First-principles data

Crystal & Symmetry & System & Functional & Remark & Result \\
\hline
ferroelectric orthorhombic hafnium oxide & - & H–H complex (H$_{\mathrm{i}}$–H$_{\mathrm{i}}$), ground-state configuration in each charge state & DD-r2SCAN & the pair may not be bound; not checked against measurements & charge-state transition level (0/+2) referenced to the VBM 4.22 eV; d(E$_{T}$ − E$_{V}$)/dp, +2/0 level 6 meV/GPa; ∂(E$_{CBM}$ − ε(+2/0))/∂P 6 meV/GPa \\
zinc-blende GaAs & F-43m & vacancy of Ga, in its lowest form at each charge & DD-r2SCAN & - & charge-state transition level (-3/-2) referenced to the VBM 0.73 eV; d(E$_{T}$ − E$_{V}$)/dp, -2/-3 level 0 meV/GPa; ∂(E$_{CBM}$ − ε(-2/-3))/∂P 114 meV/GPa \\
S-substitutional As in freestanding ML 1T-SnS$_{2}$ & - & - & r2SCAN+rVV10 & the same atoms are lower as another defect; such values missed their lab check & charge-state transition level (+1/+2) referenced to the VBM -0.28 eV; charge-state transition level (+1/+2) under the CBM 2.23 eV; (+2/+1) charge transition level relative to the vacuum level -7.39 eV \\
in-layer Se interstitial in free-standing 2H Janus WSSe monolayer & - & - & r2SCAN+rVV10 + SOC & the same atoms are lower as another defect; such values missed their lab check & charge-state transition level (+1/+2) referenced to the VBM -0.45 eV; charge-state transition level (+1/+2) under the CBM 2.03 eV; (+2/+1) charge transition level relative to the vacuum level -5.88 eV; charge-state transition level (0/+1) referenced to the VBM 0.11 eV; charge-state transition level (0/+1) under the CBM 1.47 eV; (+1/0) charge transition level relative to the vacuum level -5.32 eV \\
GaN (gallium nitride) & - & H–As complex (H$_{\mathrm{i}}$–As$_{\mathrm{N}}$), total magnetic moment 1 μB for q = 0 and 0 μB for q = -1, metastable configuration at q = 0 & DD-r2SCAN & one charge is never the lowest (negative U) & charge-state transition level (-1/0) referenced to the VBM 1.91 eV; charge-state transition level (-1/0) under the CBM 1.78 eV \\
2H-tungsten diselenide & - & substitutional Sr on the W site (Sr$_{\mathrm{W}}$) & r2SCAN+rVV10 with HSE06 band edges & not converged with the cell's size & charge-state transition level (-1/0) referenced to the VBM 0.30 eV; charge-state transition level (-1/0) under the CBM 1.20 eV; charge-state transition level (-2/-1) referenced to the VBM 1.04 eV; charge-state transition level (-2/-1) under the CBM 0.46 eV \\
tin adatom on a single layer of SnO in vacuum, with no substrate & - & - & r2SCAN+rVV10 & such values missed their lab check & charge-state transition level (+1/+2) referenced to the VBM -0.19 eV; charge-state transition level (+1/+2) under the CBM 3.61 eV; (+2/+1) charge transition level relative to the vacuum level -6.04 eV; charge-state transition level (0/+1) referenced to the VBM 1.53 eV; charge-state transition level (0/+1) under the CBM 1.89 eV; (+1/0) charge transition level relative to the vacuum level -4.32 eV \\
AlAs (aluminum arsenide) & - & Cl interstitial (Cl$_{\mathrm{i}}$) & r2SCAN with HSE06 band edges & a lower state may be missing & charge-state transition level (-1/+1) referenced to the VBM 1.11 eV; charge-state transition level (-1/+1) under the CBM 0.98 eV \\
B-Nb2O5 & C2/c & interstitial Li & DD-RSH-CAM & a lower state may be missing; this method missed its lab check & charge-state transition level (0/+1) referenced to the VBM 4.49 eV; charge-state transition level (0/+1) under the CBM 0.47 eV \\
O_i in a-In-Zn-O (In:Zn = 1:2) & - & at a site where it rests at charge 0 as a peroxide ion, with O bonded to Zn at 1.95 Å, Zn at 2.30 Å, In at 2.31 Å, and O bonded to Zn at 1.93 Å, Zn at 2.11 Å, Zn at 2.41 Å & HSE06 & a learned potential made the glass; not checked against measurements, and a related check on crystals missed; one site in one model & charge-state transition level (-2/0) referenced to the VBM 1.48 eV \\
BN & F-43m & La on B's site & r2SCAN with HSE06 band edges & not converged with the cell's size; less sure for a partly filled d or f shell; an unsure finite-size correction; the host's gap may be too narrow & charge-state transition level (+1/+2) referenced to the VBM 0.58 eV; charge-state transition level (+1/+2) under the CBM 5.21 eV \\
β-gallium oxide & C2/m & substitutional C on the O site (C$_{\mathrm{O}}$), oxygen site having 3 gallium neighbours, mean distance 1.91 Å, excess of spin-up over spin-down worth 0 μB at charge +2 and 1 μB at charge +1, charge +1 relaxed to a metastable form & r2SCAN & one charge is never the lowest (negative U); this method missed its lab check & charge-state transition level (+1/+2) referenced to the VBM 1.83 eV; charge-state transition level (+1/+2) under the CBM 1.19 eV \\
interstitial Zn in amorphous LaAlO$_{3}$ & - & mean over the most stable site of each cell & HSE06 on r2SCAN geometries & not checked against measurements; a learned potential made the glass & charge-state transition level (0/+2) referenced to the VBM 3.75 eV \\
C & Fd-3m & Cu on C's site, net spin 2 μB at charge +1 and 3 μB at charge 0 & HISS & the spin is unsure; this method missed its lab check & charge-state transition level (0/+1) referenced to the VBM 0.98 eV; charge-state transition level (0/+1) under the CBM 5.03 eV \\
C interstitial within a freestanding 2H-MoSe$_{2}$ monolayer & - & - & rev-vdW-DF2 & the same atoms are lower as another defect; such values missed their lab check & charge-state transition level (0/+1) referenced to the VBM -0.09 eV; charge-state transition level (0/+1) under the CBM 1.58 eV; (+1/0) charge transition level relative to the vacuum level -5.62 eV \\
C on Sb's site in free-standing monolayer antimonene (buckled honeycomb) & - & - & dielectric-dependent range-separated hybrid r2SCAN & such values missed their lab check & charge-state transition level (0/+1) referenced to the VBM 0.13 eV; charge-state transition level (0/+1) under the CBM 2.39 eV; (+1/0) charge transition level relative to the vacuum level -5.50 eV; charge-state transition level (-1/0) referenced to the VBM 1.91 eV; charge-state transition level (-1/0) under the CBM 0.62 eV; (0/-1) charge transition level relative to the vacuum level -3.72 eV \\